Calculated properties

ZrTi3Si3Ge (#6), under biaxial strain of +2.4% in the (001) plane by GGA-PBEsol -> density of states N(E) averaged over approximately EF ± 0.2 eV 0.305 states/eV per atom, strain energy per atom 14.35 meV/atom, mean biaxial stress (tension positive) 6.109 GPa
AgCuO (Cmme), +2% uniaxial strain along [001] by LAK -> calculated band-gap energy 0.75 eV
HfZrTiN3 (#156), under biaxial strain of +0.75% in the (0001) plane by GGA-PBE -> atomic volume 11.3 Å^3/atom
SnSb2Se2Te2 (#160), ε_[1-100] = +2%, uniaxial by LDA -> strain energy per atom 2.101 meV/atom, applied uniaxial stress (σ > 0 for tension) 1.192 GPa